{"formula": "Mn2PtSe6", "sg": "C2/m", "xc": "r2SCAN+rVV10", "rms displacement at 298 K (Se, a) [Å]": 0.103, "rms displacement at 298 K (Se, b) [Å]": 0.091, "rms displacement at 298 K (Se, c) [Å]": 0.098}
{"formula": "NaNdS2", "sg": "R-3m", "xc": "r2SCAN", "rms displacement at 298 K (Na, c) [Å]": 0.128, "rms displacement at 298 K (Na, perpendicular to c) [Å]": 0.146, "rms displacement at 298 K (Nd, c) [Å]": 0.106, "rms displacement at 298 K (Nd, perpendicular to c) [Å]": 0.081, "rms displacement at 298 K (S, c) [Å]": 0.099, "rms displacement at 298 K (S, perpendicular to c) [Å]": 0.092}
{"formula": "Mg2NiWO6", "sg": "R3", "xc": "r2SCAN+U", "rms displacement at 298 K (Mg, c) [Å]": 0.079, "rms displacement at 298 K (Mg, perpendicular to c) [Å]": 0.072, "rms displacement at 298 K (Ni, c) [Å]": 0.070, "rms displacement at 298 K (Ni, perpendicular to c) [Å]": 0.065, "rms displacement at 298 K (W, c) [Å]": 0.055, "rms displacement at 298 K (W, perpendicular to c) [Å]": 0.055}
{"formula": "Sr2ZnGe2OS6", "sg": "P-421m", "xc": "r2SCAN", "rms displacement at 298 K (O, c) [Å]": 0.101, "rms displacement at 298 K (O, perpendicular to c) [Å]": 0.117, "rms displacement at 298 K (S, c) [Å]": 0.097, "rms displacement at 298 K (S, perpendicular to c) [Å]": 0.109}
{"formula": "AgZnInF6", "sg": "P-31c", "xc": "r2SCAN", "rms displacement at 298 K (Ag, c) [Å]": 0.128, "rms displacement at 298 K (Ag, perpendicular to c) [Å]": 0.138, "rms displacement at 298 K (Zn, c) [Å]": 0.152, "rms displacement at 298 K (Zn, perpendicular to c) [Å]": 0.111, "rms displacement at 298 K (In, c) [Å]": 0.147, "rms displacement at 298 K (In, perpendicular to c) [Å]": 0.107}
{"formula": "18H-SiC", "xc": "r2SCAN", "rms displacement at 298 K (Si, c) [Å]": 0.050, "rms displacement at 298 K (Si, perpendicular to c) [Å]": 0.049, "rms displacement at 298 K (C, c) [Å]": 0.054, "rms displacement at 298 K (C, perpendicular to c) [Å]": 0.054}
{"formula": "BaTe3O7", "sg": "P21/c", "xc": "r2SCAN", "rms displacement at 298 K (O, a) [Å]": 0.131, "rms displacement at 298 K (O, b) [Å]": 0.121, "rms displacement at 298 K (O, c) [Å]": 0.126}
{"formula": "CsErSiS4", "sg": "P212121", "xc": "r2SCAN+rVV10", "rms displacement at 298 K (Cs, a) [Å]": 0.212, "rms displacement at 298 K (Cs, b) [Å]": 0.139, "rms displacement at 298 K (Cs, c) [Å]": 0.124, "rms displacement at 298 K (Er, a) [Å]": 0.097, "rms displacement at 298 K (Er, b) [Å]": 0.100, "rms displacement at 298 K (Er, c) [Å]": 0.110}
{"formula": "orthoferrite TmFeO3", "xc": "r2SCAN+U", "rms displacement at 298 K (O, a) [Å]": 0.071, "rms displacement at 298 K (O, b) [Å]": 0.079, "rms displacement at 298 K (O, c) [Å]": 0.074}
{"formula": "Ho3Mn3Ga2Si", "sg": "P-62m", "xc": "r2SCAN", "rms displacement at 298 K (Ho, c) [Å]": 0.078, "rms displacement at 298 K (Ho, perpendicular to c) [Å]": 0.083, "rms displacement at 298 K (Mn, c) [Å]": 0.087, "rms displacement at 298 K (Mn, perpendicular to c) [Å]": 0.085, "rms displacement at 298 K (Ga, c) [Å]": 0.078, "rms displacement at 298 K (Ga, perpendicular to c) [Å]": 0.084}
{"formula": "Al3O3(PO4)", "sg": "R3m", "xc": "r2SCAN", "rms displacement at 298 K (Al, c) [Å]": 0.059, "rms displacement at 298 K (Al, perpendicular to c) [Å]": 0.061, "rms displacement at 298 K (P, c) [Å]": 0.049, "rms displacement at 298 K (P, perpendicular to c) [Å]": 0.062, "rms displacement at 298 K (O, c) [Å]": 0.077, "rms displacement at 298 K (O, perpendicular to c) [Å]": 0.080}
{"formula": "MgFe(SeO4)2", "sg": "I-4m2", "xc": "r2SCAN+U", "rms displacement at 298 K (O, c) [Å]": 0.110, "rms displacement at 298 K (O, perpendicular to c) [Å]": 0.125}
{"formula": "CuAu-ordered CuInTe2", "sg": "P-4m2", "xc": "r2SCAN+rVV10", "rms displacement at 298 K (Cu, c) [Å]": 0.143, "rms displacement at 298 K (Cu, perpendicular to c) [Å]": 0.135, "rms displacement at 298 K (In, c) [Å]": 0.117, "rms displacement at 298 K (In, perpendicular to c) [Å]": 0.120, "rms displacement at 298 K (Te, c) [Å]": 0.108, "rms displacement at 298 K (Te, perpendicular to c) [Å]": 0.113}
{"formula": "wurtzite-stannite Cu2CdSiSe4", "xc": "r2SCAN", "rms displacement at 298 K (Si, a) [Å]": 0.094, "rms displacement at 298 K (Si, b) [Å]": 0.094, "rms displacement at 298 K (Si, c) [Å]": 0.091, "rms displacement at 298 K (Se, a) [Å]": 0.105, "rms displacement at 298 K (Se, b) [Å]": 0.105, "rms displacement at 298 K (Se, c) [Å]": 0.100}
{"formula": "SrAlSi", "sg": "P-6m2", "xc": "r2SCAN", "rms displacement at 298 K (Sr, c) [Å]": 0.091, "rms displacement at 298 K (Sr, perpendicular to c) [Å]": 0.094, "rms displacement at 298 K (Al, c) [Å]": 0.163, "rms displacement at 298 K (Al, perpendicular to c) [Å]": 0.080, "rms displacement at 298 K (Si, c) [Å]": 0.132, "rms displacement at 298 K (Si, perpendicular to c) [Å]": 0.079}
{"formula": "MgSnN2", "sg": "I-42d", "xc": "r2SCAN", "rms displacement at 298 K (Mg, c) [Å]": 0.076, "rms displacement at 298 K (Mg, perpendicular to c) [Å]": 0.073, "rms displacement at 298 K (Sn, c) [Å]": 0.063, "rms displacement at 298 K (Sn, perpendicular to c) [Å]": 0.065, "rms displacement at 298 K (N, c) [Å]": 0.074, "rms displacement at 298 K (N, perpendicular to c) [Å]": 0.073}